Calculated properties

According to DFT-LDA, tetragonal Co2IrSi3 (P4/mmm) has a mean atomic volume of 11.2 A^3/atom.